{"formula": "(001)-oriented polar orthorhombic Hf₀.₅Zr₀.₅O₂ (space group Pca2_1) between short-circuited (110)-oriented tungsten electrodes", "case": "8-cation-plane ordered-alloy film, bcc W electrodes strained to the film's in-plane lattice, abrupt monodomain model, P referenced to cubic fluorite, top electrode's interfacial plane replaced by Pt", "xc": "LDA on r2SCAN+rVV10 geometries", "remark": "not checked against measurements; an electrode reconstructed", "Δ[(φn,top + φn,bottom)/2] between polarization states (up − down) [eV]": 0.26, "energy per unit area for upward polarization relative to downward [J m-2]": -1.15}
{"formula": "(001)-oriented polar orthorhombic Hf₀.₅Zr₀.₅O₂ (space group Pca2_1) between short-circuited (110)-oriented molybdenum electrodes", "case": "8 cation planes thick, ordered alloy, bcc Mo strained to fit the film, abrupt single-domain model, polarization counted from cubic fluorite, with Zn in place of all the outermost cations and 1 O removed for each outermost cation at its top interface", "xc": "RPBE on r2SCAN+rVV10 geometries", "remark": "not checked against measurements", "Δ[(φn,top + φn,bottom)/2] between polarization states (up − down) [eV]": -0.20, "energy per unit area for upward polarization relative to downward [J m-2]": -0.74}
{"formula": "Pca2_1 Hf₀.₅Zr₀.₅O₂(001) ferroelectric capacitor with Si-terminated CoSi₂(001) electrodes under short-circuit boundary conditions", "case": "8 cation planes thick, ordered alloy, fluorite-type CoSi2 strained to fit the film, abrupt single-domain model, polarization counted from cubic fluorite, with 1 O added for each outermost cation at its top interface", "xc": "TASK on r2SCAN+rVV10 geometries", "remark": "not checked against measurements; the electrode is strained by up to 5.1%; an electrode reconstructed", "Δ[(φn,top + φn,bottom)/2] between polarization states (up − down) [eV]": -0.17}
{"formula": "(111)-oriented polar orthorhombic Hf₀.₅Zr₀.₅O₂ (space group Pca2_1) between short-circuited (0001)-oriented ruthenium electrodes", "case": "6 cation planes thick, ordered alloy, hcp Ru strained to fit the film, abrupt single-domain model, polarization counted from cubic fluorite, with Mo in place of all the outermost cations and 1 O added for each outermost cation at its top interface", "xc": "PBEsol on r2SCAN+rVV10 geometries", "remark": "not checked against measurements; rough, as the potential in the film isn't linear", "Δ[(φn,top + φn,bottom)/2] between polarization states (up − down) [eV]": -0.14}
{"formula": "a shorted capacitor of wurtzite Al0.67Sc0.33N (0001) on Pt(111) and under Zr-ended ZrN(111)", "case": "8 cation planes thick, ordered alloy with zigzag chains of the rarer cation, fcc Pt and rock-salt ZrN strained to fit the film, abrupt single-domain model", "xc": "r2SCAN+rVV10", "remark": "not checked against measurements", "Δ[(φn,top + φn,bottom)/2] between polarization states (up − down) [eV]": -0.59, "energy per unit area for upward polarization relative to downward [J m-2]": 2.10, "voltage on the top electrode that equalizes the depths of the two ferroelectric wells, to first order [V]": -1.00}